Formula & Space group & Case & Theory & Result \\
\hline
TiNbAlB6 & P-6m2 & no spin & r2SCAN & crystal density 4.95 g cm⁻³; cohesive energy Ec 6.39 eV per atom; Fermi-level density of states 0.17 per eV per atom \\
In2Au7Y3 & Immm, No. 71 & - & r2SCAN & crystal density 12.56 g cm⁻³; cohesive energy Ec 4.17 eV per atom; Fermi-level density of states 0.45 per eV per atom \\
PtYSi & P2_13, No. 198 & - & r2SCAN & crystal density 8.48 g cm⁻³; energy relative to competing phases 62 meV/atom; cohesive energy Ec 6.05 eV per atom; Fermi-level density of states 0.14 per eV per atom \\
Te6BrCl2 & Cm, No. 8 & - & r²SCAN+rVV10 & crystal density 5.20 g cm⁻³; energy relative to competing phases 24 meV/atom; cohesive energy Ec 2.40 eV per atom \\